DFT results

With r2SCAN, we obtain for the point defect La$_{Bi}$ in orthorhombic Ta$_{2}$Bi$_{2}$SrO$_{9}$ (No. 36) a La–O nearest-neighbour bond length for charge +4 of 2.35 Å, a displacement of La from the lattice site in charge state +4 of 0.90 Å, a La–O nearest-neighbour bond length for charge +2 of 2.40 Å, a displacement of La from the lattice site in charge state +2 of 0.66 Å, a La–O nearest-neighbour bond length for charge 0 of 2.42 Å and a displacement of La from the lattice site in charge state 0 of 0.26 Å.